We ran r²SCAN+rVV10//rev-vdW-DF2 on bond scission in (CH3)2NNH2* to give N(CH3)2* and NH2* on Ru(0001) with a pre-existing C2H5 adlayer of density 4.9 nm⁻² (supercell area of 1.02 nm²) (remark: the same calculation in rev-vdW-DF2 missed its lab check on clean surfaces' barriers; the layer has a lower arrangement that the search missed; the barrier may be too high, as the path starts above the reactants' lowest state; the search may have missed a lower arrangement of the layer; any barrier to entering the layer is left out) and found that its energy of the activated complex relative to the reactant in the gas phase is -0.25 eV.
When the reaction MoH2(EtCp)2* → MoH(EtCp)2* + H* on Mo(110) precovered with 9.1 O per nm² (supercell area of 1.75 nm²) is calculated with harmonic transition-state theory on rev-vdW-DF2 (remark: this method missed its lab check on clean surfaces' barriers; may be too fast, as any rise to the separated fragments isn't counted), the log10 of the reactive uptake coefficient at 300 °C, excluding site blocking by the layer is 0.0.
When aluminum incorporated on the hafnium sublattice paired with tungsten incorporated on the hafnium sublattice in ordered Hf0.5Zr0.5O2 (Pc, #7) (ordered alloy, lowest-energy configuration for each charge state) is calculated with DFT-HSE06 (remark: not checked against measurements), the (+/0) defect level above the top of the valence band is 3.36 eV, the dε(+1/0)/dP, referenced to the VBM is 2 meV/GPa and the pressure coefficient of the energy separation from the (+1/0) level up to the CBM is 9 meV/GPa.
When carbon incorporated on the arsenic sublattice paired with sulfur incorporated on the arsenic sublattice in ZB GaAs (charge 0, Cs symmetry, local vibrational mode: the 3rd highest of 3, mainly a stretch of Ga-C) is calculated with HSE06 at r²SCAN's lattice, the ω_harm (64-site cell, 1 k-point) is 551 1/cm.